Simulation summary

We ran rev-vdW-DF2 on the transition state of boron in-diffusion at the (110) surface of niobium (1.6 B atoms/nm², between its most stable site on the surface and that up to 2.15 Å deep) and found that its frozen-host vibration frequency of the boron atom for the softer of its two modes transverse to the path is 521 1/cm and its ν⊥(B) (higher of two modes perpendicular to the path, fixed host) is 612 1/cm.